Relaxed structures from a DFT study of the In vacancy at the In core of the 90° Shockley partial in InP (F-43m)

They can include metastable forms and reference structures, such as a clean host or a free molecule. Learned potentials proposed many of the starting structures, and made any amorphous part.

The defect in the dipole's cell (In287P288, charge -2, net moment 1 μB), relaxed in r2SCAN:
575
Lattice="20.4103 -20.5032 0.021 22.9027 20.5032 -0.0398 0 0 16.707" pbc="T T T"
P 21.291 -17.525 0.016
P 16.293 -14.098 0.027
In 18.711 -13.246 0.02
P 11.419 -10.687 0.035
P 18.677 -10.68 0.015
In 21.092 -9.83 0.007
P 21.127 -7.267 0.006
In 8.975 -6.361 0.02
In 30.687 -6.442 0.005
P 37.683 -3.876 0.022
P 8.907 -3.801 0.022
In 4.013 -2.977 0.019
In 8.521 0.442 0.002
P 36.9 2.932 0.019
P 8.023 2.983 -0.004
In 39.311 3.838 0.001
In 17.317 3.897 0
P 31.885 6.343 0.03
P 17.423 6.444 0.004
P 24.585 6.416 -0.013
In 34.316 7.226 0.011
In 12.66 7.298 -0.015
In 19.815 7.292 -0.006
In 27.014 7.258 -0.009
P 12.657 9.832 -0.012
P 19.837 9.845 0.001
P 27.055 9.823 -0.006
In 15.051 10.669 0.023
In 22.237 10.7 -0.007
In 29.479 10.679 0.007
P 29.462 13.247 -0.007
P 22.2 13.257 -0.004
In 17.388 14.085 0.003
In 24.606 14.111 -0.01
P 24.502 16.669 -0.017
In 19.641 17.516 -0.008
In 31.886 3.756 0.078
P 15.008 13.211 0.068
In 33.123 -3.049 0.197
In 14.466 0.636 0.167
P 33.818 -0.637 0.719
In 11.84 0.59 1.763
P 35.99 -0.514 1.933
In 12.672 -6.332 2.049
P 12.75 -3.76 1.969
P 29.955 -0.495 1.963
P 22.873 -0.424 2.035
In 25.335 0.439 1.964
P 25.683 2.985 2.045
P 11.411 3.088 2.045
In 28.154 3.804 2.047
In 6.8 3.901 2.024
In 9.08 7.296 2.03
P 22.946 20.072 2.019
P 17.663 -17.511 2.117
In 20.072 -16.66 2.103
P 19.936 -14.1 2.102
P 27.104 -14.058 2.067
In 15.034 -13.282 2.116
In 22.343 -13.253 2.088
P 15.035 -10.693 2.101
P 22.291 -10.692 2.091
P 29.457 -10.666 2.076
In 31.864 -9.868 2.088
In 10.215 -9.786 2.124
In 17.459 -9.826 2.103
In 24.692 -9.835 2.081
P 17.5 -7.252 2.1
P 24.71 -7.276 2.082
P 31.851 -7.339 2.078
P 10.232 -7.199 2.11
In 19.928 -6.403 2.092
In 27.108 -6.421 2.074
P 27.194 -3.865 2.059
P 5.261 -3.817 2.121
P 20.061 -3.838 2.087
In 22.491 -2.971 2.068
In 29.595 -3.037 2.055
In 36.513 -3.004 2.121
In 7.683 -2.911 2.127
In 15.243 -2.949 2.075
P 15.785 -0.432 2.107
In 4.903 0.43 2.103
In 18.185 0.439 2.086
In 40.923 0.438 2.07
P 4.442 2.969 2.077
P 18.471 2.989 2.081
In 35.574 3.675 2.114
In 20.871 3.86 2.075
In 13.781 3.956 2.089
P 35.516 6.291 2.088
P 20.992 6.418 2.083
P 28.235 6.377 2.07
P 13.84 6.49 2.089
In 30.677 7.219 2.122
In 16.241 7.286 2.094
In 23.397 7.281 2.079
P 16.248 9.829 2.106
P 23.437 9.841 2.084
P 30.703 9.804 2.095
In 18.636 10.693 2.091
In 25.851 10.696 2.083
P 18.588 13.244 2.094
P 25.827 13.259 2.082
In 20.979 14.105 2.083
In 28.245 14.124 2.084
P 20.859 16.656 2.076
In 23.249 17.519 2.062
In 34.229 -6.481 2.199
P 7.367 -0.361 2.153
P 33.037 2.858 2.215
P 34.167 -3.954 2.321
In 32.312 0.37 2.493
P 12.388 -0.485 3.99
In 28.775 0.42 4.013
In 37.238 0.398 4.046
P 30.632 -4.062 4.124
In 26.058 -2.988 4.145
In 11.635 -2.949 4.124
P 3.602 -0.445 4.129
P 26.374 -0.437 4.119
P 39.735 -0.423 4.15
P 7.886 3.112 4.148
In 24.484 3.849 4.141
In 10.26 3.981 4.141
P 10.261 6.514 4.131
P 21.258 -17.524 4.199
In 23.655 -16.668 4.182
P 16.298 -14.102 4.2
P 23.524 -14.112 4.184
In 25.915 -13.253 4.172
In 18.716 -13.249 4.192
P 11.422 -10.702 4.203
P 18.679 -10.682 4.189
P 25.859 -10.701 4.175
In 28.252 -9.86 4.164
In 13.836 -9.793 4.189
In 21.094 -9.833 4.182
P 21.123 -7.269 4.18
P 28.242 -7.322 4.164
P 13.86 -7.208 4.171
In 30.656 -6.577 4.167
In 16.301 -6.371 4.194
In 23.533 -6.409 4.17
In 9.034 -6.265 4.2
P 37.707 -3.858 4.207
P 16.413 -3.801 4.202
P 23.649 -3.848 4.162
P 9.069 -3.659 4.2
In 3.96 -2.992 4.189
In 18.876 -2.967 4.182
P 19.279 -0.425 4.219
In 1.188 0.427 4.157
In 21.722 0.438 4.159
P 29.339 2.937 4.162
P 14.929 2.996 4.151
P 22.057 2.987 4.157
P 36.897 2.959 4.191
In 39.319 3.833 4.164
In 17.315 3.855 4.176
P 31.877 6.331 4.23
P 17.407 6.41 4.181
P 24.605 6.413 4.158
In 34.315 7.209 4.176
In 12.66 7.315 4.174
In 19.801 7.272 4.172
In 27.031 7.266 4.156
P 12.649 9.849 4.169
P 19.825 9.827 4.177
P 27.078 9.837 4.164
In 15.056 10.65 4.199
In 22.224 10.689 4.172
In 29.503 10.713 4.176
P 15.031 13.184 4.238
P 22.18 13.244 4.173
P 29.513 13.296 4.166
In 17.395 14.097 4.187
In 24.584 14.097 4.165
P 24.459 16.651 4.158
In 19.662 17.537 4.165
In 14.745 0.437 4.254
In 8.397 0.596 4.322
In 31.859 3.742 4.297
In 32.931 -3.11 4.403
P 32.226 -0.622 4.986
In 10.845 0.616 5.642
P 30.164 -0.642 5.885
P 27.169 -3.894 6.239
In 29.573 -3.132 6.198
P 7.012 -0.451 6.23
P 36.171 -0.448 6.195
In 40.919 0.437 6.24
In 25.276 0.454 6.237
P 25.658 2.996 6.246
P 11.436 3.055 6.182
In 28.114 3.84 6.226
In 13.818 3.883 6.247
P 13.839 6.435 6.242
In 9.066 7.304 6.227
In 23.398 7.266 6.247
In 28.22 14.09 6.245
In 23.243 17.524 6.25
P 22.956 20.08 6.239
P 17.645 -17.513 6.303
In 20.058 -16.664 6.296
P 19.926 -14.103 6.287
P 27.093 -14.067 6.278
In 22.334 -13.258 6.281
In 15.08 -13.237 6.292
P 15.054 -10.662 6.281
P 22.284 -10.696 6.275
P 29.451 -10.659 6.259
In 31.857 -9.852 6.278
In 10.219 -9.797 6.289
In 17.477 -9.814 6.28
In 24.686 -9.841 6.269
P 24.699 -7.284 6.262
P 31.846 -7.319 6.278
P 10.232 -7.209 6.284
P 17.512 -7.247 6.279
In 34.239 -6.491 6.339
In 19.937 -6.401 6.272
In 27.102 -6.448 6.257
In 12.67 -6.332 6.284
P 5.214 -3.86 6.269
P 12.742 -3.75 6.3
P 20.067 -3.84 6.271
In 22.494 -2.976 6.257
In 36.504 -2.99 6.285
In 7.623 -2.942 6.258
In 15.233 -2.921 6.318
P 22.851 -0.428 6.272
In 4.652 0.416 6.272
In 18.09 0.437 6.332
P 4.396 2.973 6.264
P 18.471 2.981 6.267
In 20.876 3.846 6.25
In 35.665 3.819 6.295
In 6.761 3.887 6.26
P 20.991 6.407 6.257
P 28.223 6.402 6.255
P 35.566 6.389 6.27
In 30.666 7.239 6.297
In 16.231 7.273 6.27
P 16.242 9.819 6.288
P 23.431 9.826 6.256
P 30.7 9.817 6.27
In 18.632 10.684 6.266
In 25.844 10.673 6.253
P 18.588 13.234 6.271
P 25.806 13.233 6.25
In 20.976 14.107 6.262
P 20.854 16.66 6.259
P 34.183 -3.959 6.421
P 33.226 2.936 6.384
P 15.64 -0.383 6.468
In 33.789 0.428 6.725
P 10.531 -0.484 7.929
In 29.101 0.422 8.127
P 26.587 -0.431 8.233
P 28.286 -7.278 8.348
P 30.735 -3.894 8.325
P 23.669 -3.84 8.343
In 26.08 -2.962 8.323
In 11.27 -2.925 8.278
P 39.776 -0.433 8.343
In 8.174 0.374 8.314
In 37.334 0.368 8.314
P 7.956 2.954 8.3
P 29.385 2.965 8.285
P 14.986 3.094 8.345
In 10.292 3.924 8.273
In 24.459 3.854 8.336
P 24.583 6.411 8.345
P 10.258 6.465 8.298
In 27.011 7.249 8.348
In 12.657 7.281 8.322
In 19.822 7.295 8.346
P 12.652 9.818 8.329
P 27.048 9.812 8.348
In 22.235 10.696 8.346
P 29.44 13.224 8.341
P 22.189 13.251 8.349
In 24.593 14.1 8.341
P 24.475 16.656 8.334
In 19.64 17.516 8.349
P 21.268 -17.524 8.39
In 23.665 -16.669 8.391
P 16.294 -14.1 8.386
P 23.537 -14.109 8.373
In 18.712 -13.247 8.379
In 25.926 -13.234 8.375
P 11.42 -10.691 8.385
P 18.678 -10.681 8.372
P 25.88 -10.68 8.361
In 13.839 -9.804 8.377
In 21.092 -9.83 8.365
In 28.277 -9.828 8.354
P 21.127 -7.265 8.362
P 13.877 -7.225 8.368
In 8.951 -6.397 8.371
In 16.314 -6.383 8.377
In 23.538 -6.404 8.353
In 30.686 -6.442 8.358
P 37.682 -3.877 8.376
P 8.858 -3.844 8.356
P 16.438 -3.821 8.393
In 3.981 -2.991 8.367
In 18.885 -2.98 8.371
P 3.635 -0.442 8.438
P 19.236 -0.435 8.425
In 1.206 0.426 8.399
In 21.665 0.439 8.362
P 36.901 2.931 8.375
P 22.03 2.985 8.353
In 31.887 3.754 8.43
In 39.312 3.835 8.361
In 17.354 3.907 8.357
P 31.885 6.342 8.383
P 17.432 6.451 8.355
In 34.317 7.223 8.363
P 19.836 9.846 8.354
In 15.045 10.664 8.375
In 29.471 10.66 8.361
P 15.005 13.207 8.419
In 17.386 14.083 8.357
In 33.123 -3.049 8.548
In 14.448 0.594 8.564
P 33.821 -0.638 9.068
In 11.916 0.601 9.735
P 29.961 -0.497 10.314
P 35.993 -0.515 10.289
In 25.342 0.437 10.329
P 11.422 3.074 10.349
P 27.129 -14.118 10.443
P 29.461 -10.689 10.434
In 31.864 -9.876 10.434
In 24.692 -9.834 10.448
P 24.712 -7.277 10.439
P 31.85 -7.345 10.427
In 27.111 -6.423 10.431
In 12.652 -6.267 10.421
P 27.198 -3.868 10.412
P 12.691 -3.673 10.356
In 22.494 -2.975 10.431
In 29.599 -3.039 10.408
P 22.887 -0.43 10.417
P 4.477 2.965 10.445
P 25.683 2.984 10.408
In 6.87 3.825 10.422
In 20.844 3.848 10.444
In 28.155 3.802 10.404
In 13.769 3.981 10.383
P 35.514 6.29 10.442
P 20.98 6.408 10.439
P 28.235 6.375 10.426
P 13.839 6.511 10.428
In 9.096 7.268 10.408
In 16.241 7.292 10.44
In 23.386 7.272 10.435
P 23.428 9.832 10.438
P 30.703 9.8 10.449
In 18.636 10.694 10.445
In 25.841 10.685 10.436
P 18.587 13.244 10.449
P 25.813 13.246 10.433
In 20.978 14.103 10.439
In 28.23 14.103 10.432
P 20.857 16.654 10.434
In 23.247 17.514 10.425
P 22.931 20.066 10.438
P 17.66 -17.514 10.482
In 20.068 -16.661 10.478
P 19.934 -14.101 10.465
In 15.032 -13.285 10.474
In 22.339 -13.253 10.459
P 15.035 -10.697 10.466
P 22.291 -10.693 10.45
In 10.218 -9.792 10.474
In 17.46 -9.831 10.462
P 17.505 -7.26 10.468
P 10.231 -7.207 10.456
In 19.931 -6.409 10.453
P 5.231 -3.839 10.46
P 20.068 -3.846 10.46
In 7.651 -2.959 10.474
In 36.513 -3.006 10.476
In 15.207 -2.895 10.453
In 4.892 0.422 10.507
In 18.051 0.429 10.531
In 40.912 0.435 10.452
P 18.441 2.975 10.459
In 35.573 3.675 10.468
In 30.677 7.215 10.476
P 16.248 9.834 10.457
In 34.228 -6.484 10.552
P 7.366 -0.407 10.58
P 15.614 -0.375 10.643
P 33.037 2.858 10.568
P 34.166 -3.957 10.673
In 32.317 0.368 10.844
P 11.501 -0.215 12.175
In 28.788 0.419 12.365
In 37.229 0.398 12.405
P 23.541 -14.119 12.543
In 18.711 -13.252 12.549
In 25.94 -13.275 12.534
P 18.68 -10.688 12.544
P 25.87 -10.719 12.529
In 28.261 -9.872 12.521
In 13.827 -9.773 12.54
In 21.093 -9.837 12.538
P 21.13 -7.277 12.535
P 28.246 -7.332 12.518
P 13.847 -7.184 12.521
In 30.659 -6.583 12.519
In 16.294 -6.363 12.548
In 23.535 -6.411 12.524
In 9.015 -6.315 12.547
P 30.634 -4.067 12.476
P 23.659 -3.853 12.516
P 9.01 -3.733 12.534
In 18.853 -2.974 12.541
In 26.065 -2.99 12.499
In 11.466 -2.775 12.46
P 26.393 -0.442 12.473
P 39.719 -0.428 12.52
In 1.236 0.43 12.548
In 21.7 0.433 12.523
In 8.845 0.524 12.546
P 29.343 2.937 12.517
P 8.08 2.995 12.501
P 14.807 3.046 12.512
P 22.041 2.981 12.52
P 36.891 2.959 12.547
In 17.229 3.835 12.526
In 24.471 3.844 12.499
In 39.313 3.831 12.523
P 17.383 6.397 12.532
P 24.596 6.408 12.514
P 10.298 6.462 12.49
In 34.315 7.212 12.53
In 12.667 7.329 12.525
In 19.78 7.261 12.524
In 27.022 7.259 12.511
P 19.82 9.82 12.531
P 27.067 9.828 12.519
P 12.652 9.861 12.519
In 22.219 10.685 12.526
In 29.492 10.697 12.53
P 22.183 13.242 12.528
P 29.493 13.275 12.516
In 17.396 14.098 12.542
In 24.588 14.095 12.522
P 24.472 16.652 12.515
In 19.662 17.535 12.524
P 21.291 -17.523 12.56
In 23.695 -16.676 12.551
P 16.295 -14.106 12.556
P 11.419 -10.699 12.558
P 37.707 -3.859 12.563
P 16.389 -3.798 12.558
In 3.979 -3 12.55
P 3.669 -0.449 12.559
P 19.253 -0.435 12.595
In 14.14 0.552 12.623
In 10.449 3.914 12.583
P 31.877 6.332 12.585
In 15.06 10.653 12.553
P 15.031 13.186 12.592
In 31.861 3.743 12.651
In 32.933 -3.113 12.756
P 32.23 -0.625 13.339
P 30.17 -0.644 14.239
P 7.427 -0.39 14.544
In 20.066 -16.666 14.644
P 19.928 -14.105 14.638
P 27.143 -14.119 14.613
In 22.336 -13.259 14.628
In 15.075 -13.235 14.641
P 15.051 -10.662 14.622
P 22.286 -10.698 14.626
P 29.463 -10.678 14.612
In 31.863 -9.854 14.635
In 10.219 -9.793 14.647
In 17.475 -9.818 14.63
In 24.687 -9.84 14.611
P 17.515 -7.255 14.621
P 24.703 -7.284 14.613
P 31.847 -7.321 14.634
P 10.229 -7.207 14.638
In 19.938 -6.409 14.62
In 27.105 -6.449 14.607
In 12.643 -6.263 14.61
P 20.071 -3.852 14.613
P 27.174 -3.897 14.593
P 5.256 -3.83 14.631
P 12.653 -3.676 14.605
In 29.577 -3.134 14.551
In 22.495 -2.983 14.605
In 36.502 -2.991 14.639
In 7.682 -2.944 14.616
In 15.146 -2.91 14.642
P 36.163 -0.45 14.55
P 22.874 -0.439 14.605
In 4.946 0.426 14.585
In 17.94 0.441 14.621
In 40.923 0.439 14.594
In 25.291 0.453 14.583
P 11.453 2.767 14.579
P 4.494 2.965 14.604
P 18.414 2.975 14.609
P 25.662 2.996 14.595
In 6.888 3.818 14.597
In 20.834 3.839 14.598
In 28.117 3.841 14.578
In 35.66 3.821 14.65
In 13.654 3.936 14.606
P 20.976 6.402 14.609
P 28.224 6.403 14.608
P 35.562 6.391 14.625
P 13.835 6.477 14.607
In 9.109 7.28 14.58
In 16.23 7.278 14.624
In 23.387 7.265 14.6
P 16.247 9.825 14.643
P 23.432 9.828 14.61
P 30.699 9.819 14.625
In 18.635 10.688 14.619
In 25.847 10.683 14.608
P 18.593 13.237 14.626
P 25.823 13.248 14.606
In 20.981 14.108 14.617
In 28.242 14.11 14.605
P 20.865 16.661 14.614
In 23.256 17.523 14.607
P 22.959 20.076 14.594
P 17.651 -17.512 14.654
In 34.239 -6.492 14.694
P 15.415 -0.346 14.693
P 33.224 2.936 14.739
In 30.666 7.242 14.652
P 34.182 -3.96 14.776
In 33.785 0.428 15.082
P 10.959 -0.323 16.344
In 29.104 0.422 16.48
In 10.392 3.903 16.546
P 26.591 -0.432 16.584
P 29.387 2.966 16.637
In 23.691 -16.675 16.705
P 23.547 -14.113 16.708
In 25.934 -13.233 16.677
P 25.883 -10.678 16.696
In 13.838 -9.799 16.713
In 28.28 -9.824 16.694
P 28.287 -7.275 16.699
P 13.872 -7.222 16.673
In 16.309 -6.383 16.705
In 23.538 -6.405 16.702
P 30.735 -3.893 16.681
P 16.427 -3.82 16.685
P 23.67 -3.842 16.693
In 18.877 -2.982 16.696
In 26.081 -2.962 16.674
In 11.307 -2.816 16.695
P 3.743 -0.421 16.69
P 19.235 -0.435 16.658
P 39.768 -0.435 16.688
In 1.281 0.43 16.701
In 21.667 0.44 16.663
In 37.329 0.369 16.664
P 22.029 2.986 16.685
P 14.917 3.139 16.687
In 24.459 3.858 16.679
P 10.28 6.453 16.672
